DFT results

formula; space group; method; remark; formation energy [eV/atom]
WMoN2; P3m1; WC; doubtful: it includes the strain energy of another functional's geometry; -0.4